DFT (PBEsol) predicts that Zn7Se3Te4 [R3m] (remark: without LO-TO splitting) has a highest optical phonon frequency at Γ of 231 cm-1.

HSE06 hybrid DFT gives SnPb3MgS5 [R3m] a calculated E_gap of 0.52 eV.